Calculated properties

## Al8Ti3N12 (P31m)
DFT (PBEsol) results
ρ: 3.57 g cm⁻³
E_hull (compound itself excluded from the hull): 155 meV atom⁻¹

## Sc2Si2O7 (P21/c, monoclinic)
r2SCAN meta-GGA results
remark: without LO-TO splitting
top zone-centre optical mode: 1209 1/cm